BaCaMn$_{8}$As$_{4}$ (barium calcium manganese arsenide) (space group P2/m) by r2SCAN+rVV10 (remark: doubtful: it includes the strain energy of another functional's geometry) -> E$_{f}$ -0.46 eV atom⁻¹
BaLaNS (space group Pca21) by LDA (remark: doubtful: it includes the strain energy of another functional's geometry) -> E$_{f}$ -1.77 eV atom⁻¹
Ag$_{5}$SbS$_{4}$ (space group C2/m) by MACE-MPA-0 (machine-learned potential) -> E$_{f}$ -0.02 eV atom⁻¹
Au-Cu compound AuCu$_{3}$ (space group P4/nmm) by GGA-PBEsol -> E$_{f}$ 0.01 eV atom⁻¹; vs expt.: AuCu3 (phase not stated): formation enthalpy -6.84 kcal/mol (298.15 K)
Mg2Hg2Se3Te (space group R3m) by GGA-PBEsol -> E$_{f}$ -0.67 eV atom⁻¹
Ni-Cu-In compound Ni$_{2}$CuIn$_{2}$ (space group P3m1) by GGA-PBEsol -> E$_{f}$ -0.06 eV atom⁻¹
MnIrP (manganese iridium phosphide) (space group P$\bar{6}$2m) by GGA-PBEsol -> E$_{f}$ -0.46 eV atom⁻¹
LiAlZr2O6 (space group #25) by r²SCAN -> E$_{f}$ -3.10 eV atom⁻¹
Li$_{5}$PTe (space group P4/mmm) by RPA@r2SCAN -> E$_{f}$ -0.89 eV atom⁻¹
RbLiPtF$_{6}$ (rubidium lithium platinum fluoride) (space group P$\bar{3}$1m) by rSCAN (remark: doubtful: it includes the strain energy of another functional's geometry) -> E$_{f}$ -1.77 eV atom⁻¹
Sc$_{5}$Ta$_{4}$S (scandium tantalum sulfide) (space group I4/mmm) by r2SCAN+SOC (remark: doubtful: it includes the strain energy of another functional's geometry) -> E$_{f}$ -0.34 eV atom⁻¹
Sr$_{3}$GeH$_{2}$ (space group Cmcm) by GGA-PBEsol -> E$_{f}$ -0.53 eV atom⁻¹
Cr-Ru-Sn compound CrRu$_{6}$Sn (space group P4/mmm) by MS1 -> E$_{f}$ 0.18 eV atom⁻¹
W-Ir-Ga compound WIr$_{2}$Ga (space group P4/mmm) by r2SCAN-L -> E$_{f}$ -0.36 eV atom⁻¹
Hf-Zr-Ru-Ir compound Hf$_{3}$Zr$_{3}$Ru$_{4}$Ir$_{2}$ (space group P4/mmm) by GGA-PBEsol -> E$_{f}$ -0.73 eV atom⁻¹
Co-Ni-Fe compound CoNi$_{4}$Fe$_{3}$ (space group Cmm2) by PET-OMat-S (machine-learned potential) -> E$_{f}$ -0.02 eV atom⁻¹
Zn$_{6}$NAsBi$_{2}$ (space group Fm$\bar{3}$m) by MACE-MPA-0 (machine-learned potential) -> E$_{f}$ 0.24 eV atom⁻¹
ordered AlAs$_{0.25}$Sb$_{0.75}$ (space group Pc) by r²SCAN -> E$_{f}$ -0.33 eV atom⁻¹
Al4SiO8 (space group C2/m) by GGA-PBEsol -> E$_{f}$ -3.04 eV atom⁻¹
W$_{2}$SnS$_{5}$Te (space group Cm) by rev-vdW-DF2 -> E$_{f}$ -0.50 eV atom⁻¹
Cu4PdSn (space group C2) by GGA-PBEsol -> E$_{f}$ -0.10 eV atom⁻¹
HgAsP (space group P3m1) by PET-OMat-S (machine-learned potential) (remark: doubtful: it relaxed to a cell whose proportions differ from the given one's by over 8%) -> E$_{f}$ 0.04 eV atom⁻¹
NaMnSb$_{2}$ (sodium manganese antimonide) (space group P4/nmm) by GGA-PBEsol -> E$_{f}$ -0.05 eV atom⁻¹
Sb$_{4}$Te$_{3}$ (space group R$\bar{3}$m) by r2SCAN+D3(BJ) -> E$_{f}$ -0.09 eV atom⁻¹